amorphous InGaZnO4, Ga atom (with a share of the trapped electrons; neighbours O at 1.94, 1.95 and 1.97 Å; nearest metal Zn at 2.44 Å; 1.47 Å from the defect) at an O vacancy with one H 3.4 Å away (charge -1; as H on metal; the missing O was bonded to 3 In and 1 Ga; the metals nearest to the vacant site are Ga at 1.5 Å, Zn at 1.9 Å, Ga at 2.2 Å, Zn at 3.2 Å and Ga at 3.3 Å); DFT (r2SCAN) (remark: such values missed their lab check; a learned potential made the glass; metals trap two of the electrons, and in HSE06 such forms are almost never as stable as charge +1; the sign means little, as η is near 1); nuclear quadrupole coupling constant C_Q of ⁷¹Ga 15.6 MHz; electric-field-gradient (EFG) asymmetry η 0.88
a-InGaZnO (In:Ga:Zn = 1:4:1), Ga atom (bonded to 4 O at 1.82 to 1.87 Å) (the lower in coupling of 2 such), sample 8, generated by quenching, no defect introduced; LAK on r2SCAN geometries (remark: such values missed their lab check; a learned potential made the glass); nuclear quadrupole coupling constant C_Q of ⁷¹Ga -4.8 MHz
amorphous In-Ga oxide (In:Ga = 1:5), Ga atom (bonded to 5 O; 3.16 Å from the defect) at interstitial H (charge -1; as H on metal; nearest metals Ga at 1.9 Å, In at 1.9 Å, Ga at 3.0 Å, Ga at 3.2 Å and Ga at 3.5 Å); LAK on r2SCAN geometries (remark: such values missed their lab check; a learned potential made the glass; usually not the lowest form at this charge); nuclear quadrupole coupling constant C_Q of ⁷¹Ga 14.8 MHz
a-Ga-Zn-O (cation ratio Ga:Zn = 2:1), Ga atom (bonded to 4 O; 3.80 Å from the defect) at an O vacancy holding two H (charge +2; as one H on metal and a hydroxyl; the missing O was bonded to 2 Ga and 1 Zn; nearest metals Zn at 1.7 Å, Ga at 1.8 Å, Ga at 3.1 Å, Ga at 3.3 Å and Ga at 3.3 Å); DFT (r2SCAN) (remark: such values missed their lab check; a learned potential made the glass; includes a lasting rearrangement of the glass); nuclear quadrupole coupling constant C_Q of ⁷¹Ga 16.5 MHz; electric-field-gradient (EFG) asymmetry η 0.81
a-Ga-Zn-O (cation ratio Ga:Zn = 5:1), Ga atom (bonded to 5 O; 2.55 Å from the defect) at an O vacancy holding two H (charge +2; as one H on metal and a hydroxyl; the missing O was bonded to 3 Ga; nearest metals Ga at 1.8 Å, Ga at 1.8 Å, Ga at 2.5 Å, Ga at 3.3 Å and Ga at 3.4 Å); DFT (r2SCAN) (remark: such values missed their lab check; a learned potential made the glass); nuclear quadrupole coupling constant C_Q of ⁷¹Ga 9.1 MHz; electric-field-gradient (EFG) asymmetry η 0.85
a-InGaZnO (In:Ga:Zn = 1:1:2), Ga atom (bonded to 4 O; 3.98 Å from the defect) at an O vacancy holding one H (charge +1; as H on metal; the missing O was bonded to 1 In and 2 Zn; nearest metals Zn at 1.9 Å, Zn at 1.9 Å, In at 2.8 Å, Ga at 3.2 Å and Ga at 3.4 Å); DFT (r2SCAN) (remark: such values missed their lab check; a learned potential made the glass); nuclear quadrupole coupling constant C_Q of ⁷¹Ga 11.9 MHz; electric-field-gradient (EFG) asymmetry η 0.75
a-InGaZnO (In:Ga:Zn = 4:1:1), Ga atom (bonded to 4 O; to 5 O without the defect; 3.94 Å from the defect) at an O vacancy (charge +2; the missing O was bonded to 3 In and 1 Ga; nearest metals Ga at 2.3 Å, In at 2.6 Å, In at 2.6 Å, In at 2.6 Å and Zn at 2.7 Å); DFT (r2SCAN) (remark: such values missed their lab check; a learned potential made the glass); nuclear quadrupole coupling constant C_Q of ⁷¹Ga 24.7 MHz; electric-field-gradient (EFG) asymmetry η 0.32
a-InGaZnO (In:Ga:Zn = 1:2:1), Ga atom (bonded to 4 O; 3.83 Å from the defect) at an O vacancy holding two H (charge +2; as one H on metal and a hydroxyl; the missing O was bonded to 2 In, 1 Ga and 1 Zn; nearest metals Zn at 2.0 Å, In at 2.2 Å, In at 2.3 Å, Ga at 2.5 Å and In at 3.4 Å); DFT (r2SCAN) (remark: such values missed their lab check; a learned potential made the glass); nuclear quadrupole coupling constant C_Q of ⁷¹Ga 14.6 MHz; electric-field-gradient (EFG) asymmetry η 0.58
a-Ga-Zn-O (cation ratio Ga:Zn = 1:2), Ga atom (bonded to 4 O at 1.81 to 1.89 Å), sample 3, generated by quenching, no defect introduced; r2SCAN with semicore states (remark: such values missed their lab check; a learned potential made the glass); nuclear quadrupole coupling constant C_Q of ⁷¹Ga -20.3 MHz
a-In-Ga-O (cation ratio In:Ga = 2:1), Ga atom (bonded to 4 O; to 5 O without the defect; 3.93 Å from the defect) at an O vacancy (charge +2; the missing O was bonded to 2 In and 1 Ga; nearest metals Ga at 1.9 Å, In at 2.5 Å, In at 2.8 Å, In at 3.2 Å and In at 3.6 Å); DFT (r2SCAN) (remark: such values missed their lab check; a learned potential made the glass; includes a lasting rearrangement of the glass); nuclear quadrupole coupling constant C_Q of ⁷¹Ga -14.0 MHz; electric-field-gradient (EFG) asymmetry η 0.54
a-In-Ga-O (cation ratio In:Ga = 1:2), Ga atom (bonded to 4 O; 3.89 Å from the defect) at interstitial H (charge +1; as a hydroxyl; nearest metals Ga at 2.3 Å, In at 2.6 Å, In at 2.6 Å, Ga at 2.7 Å and Ga at 2.7 Å); HSE06 on r2SCAN geometries (remark: such values missed their lab check; a learned potential made the glass); nuclear quadrupole coupling constant C_Q of ⁷¹Ga 18.0 MHz
amorphous Ga₂O₃ (a-Ga₂O₃), Ga atom (bonded to 4 O; 3.28 Å from the defect) at an O vacancy with one H 2.5 Å away (charge -1; as H on metal; the missing O was bonded to 3 Ga; the metals nearest to the vacant site are Ga at 1.1 Å, Ga at 1.6 Å, Ga at 2.5 Å, Ga at 3.1 Å and Ga at 3.4 Å); DFT (r2SCAN) (remark: such values missed their lab check; a learned potential made the glass; metals trap two of the electrons); nuclear quadrupole coupling constant C_Q of ⁷¹Ga 23.2 MHz; electric-field-gradient (EFG) asymmetry η 0.20
a-Ga-Zn-O (cation ratio Ga:Zn = 1:1), Ga atom (bonded to 4 O at 1.83 to 1.88 Å) (the higher in coupling of 2 such), sample 8, generated by quenching, no defect introduced; LAK on r2SCAN geometries (remark: such values missed their lab check; a learned potential made the glass); nuclear quadrupole coupling constant C_Q of ⁷¹Ga 13.3 MHz
a-In-Ga-O (cation ratio In:Ga = 3:1), Ga atom (bonded to 5 O at 1.86 to 2.00 Å), sample 6, generated by quenching, no defect introduced; r2SCAN with semicore states (remark: such values missed their lab check; a learned potential made the glass; the sign means little, as η is near 1); nuclear quadrupole coupling constant C_Q of ⁷¹Ga 22.8 MHz